Calculated properties

DD-RSH-CAM gives Sb on the Mg site in MgAl2O4 spinel a minimum Sb–O interatomic distance in charge state +3 of 1.85 Å, a Sb displacement from the ideal lattice site, charge state +3 of 0.00 Å, a minimum Sb–O interatomic distance in charge state +2 of 1.96 Å, a Sb displacement from the ideal lattice site, charge state +2 of 0.01 Å, a minimum Sb–O interatomic distance in charge state +1 of 2.07 Å and a Sb displacement from the ideal lattice site, charge state +1 of 0.01 Å.